Calculated properties

1. fluorine-terminated m-HfO2(001) with a bridging F density of 7.6 nm⁻², surface Hf atom (bonded to 4 O and 2 F, and to O of the adsorbate; 1.1 Å below the adsorbate-free surface's top heavy atom) beside intact adsorbed N2O, surface coverage 0.95 nm⁻²: r2SCAN ΔSCF on r2SCAN+rVV10 geometries (remark: its lab check passed, but had no case like this; one of several forms of this termination; the surface is metastable, as it has a lower form; less sure for a transition metal in a compound) XPS chemical shift of Hf 4f7/2 from the substrate component 0.20 eV, initial-state component of the Hf 4f7/2 binding energy shift with respect to the substrate line -0.10 eV, Hf 4f7/2 final-state shift vs. the substrate line 0.30 eV